Calculations on the mercury niobium selenide HgNbSe3 (space group P21, No. 4) with r²SCAN+rVV10 yield a ΔEf of -0.65 eV atom⁻¹.

Calculations on Li3GeS2 (space group R-3m, No. 166) with DFT-r2SCAN yield a ΔEf of -1.18 eV atom⁻¹.

With DFT-r2SCAN, we obtain for the strontium calcium silicide Sr4CaSi2 (space group C2/c, No. 15) a ΔEf of -0.37 eV atom⁻¹.

With DFT-r2SCAN, we obtain for the tantalum germanide Ta4Ge (space group P4/nbm, No. 125) a ΔEf of -0.16 eV atom⁻¹.